CaInNi4 in F-43m was studied in GGA-PBE, where its total magnetic moment per atom equals 0.00 μB/atom. B4Co9Ni2U3 in P6/mmm was studied in r²SCAN, where its total magnetic moment per atom equals 0.03 μB/atom. Ba2NiO3 in Cmcm was studied in r²SCAN+U, where its total magnetic moment per atom equals 0.00 μB/atom. AsLiMg in R-3m was studied in r²SCAN+rVV10, where its total magnetic moment per atom equals 0.00 μB/atom. EuTl2 in P6_3/mmc was studied in r²SCAN, where its total magnetic moment per atom equals 0.00 μB/atom. P3RbZn4 in R-3m was studied in LAK, where its total magnetic moment per atom equals 0.00 μB/atom. Br7F3Nb2 in C2 was studied in r²SCAN+rVV10, where its total magnetic moment per atom equals 0.00 μB/atom. Within r²SCAN, N3ReSr in R3m is found to have a total magnetic moment per atom of 0.00 μB/atom. IrLuSi in Pnma was studied in r²SCAN, where its total magnetic moment per atom equals 0.00 μB/atom. Cu6NbTaTe8 in P-4m2 was studied in HSEsol, where its total magnetic moment per atom equals 0.00 μB/atom. BaPb6Rh3 in Cmcm was studied in r²SCAN, where its total magnetic moment per atom equals 0.00 μB/atom. YOCl (yttrium oxide chloride) in P4/nmm was studied in HSE06+D3, where its total magnetic moment per atom equals 0.00 μB/atom.